{"formula": "amorphous form of InGaZnO4", "case": "O atom (bonded to 2 In and 1 Ga; 3.30 Å from the defect) at an O vacancy (charge 0; the missing O was bonded to 3 In and 1 Ga; nearest metals In at 1.7 Å, In at 2.2 Å, Ga at 2.2 Å, In at 2.3 Å and Ga at 3.5 Å)", "xc": "LAK on r2SCAN geometries", "remark": "such values missed their lab check; a learned potential made the glass; it may ionize in a larger cell", "nuclear quadrupole coupling constant C_Q of ¹⁷O [MHz]": 4.35}